Simulation summary

formula & theory & remark & heat of reaction ΔH at 298 K [kJ mol⁻¹] \\
\hline
exchange reaction MoO$_{2}$Br$_{2}$(g) + Ga(CH$_{3}$)$_{3}$(g) → MoO$_{2}$(CH$_{3}$)Br(g) + Ga(CH$_{3}$)$_{2}$Br(g) & r2SCAN-D4//ωB97X-D3(BJ) & not checked against measurements & -30.4 \\
gas-phase abstraction Ir(EtCp)(CO)2 + CH$_{3}$ → Ir(cyclo[C(CHCH$_{3}$)CHCHCHCH])(CO)$_{2}$ + CH$_{4}$ & PW6B95-D3(BJ)//ωB97X-D3(BJ) & the same calculation in ωB97M-V missed its lab check on transition metals' reaction enthalpies & -79.3 \\